Computed values

Cd4 S4 Se1 Zn1 (R3m), (11-20) surface, t_film = 8.2 Å by DFT-LDA -> electron affinity 4.5 eV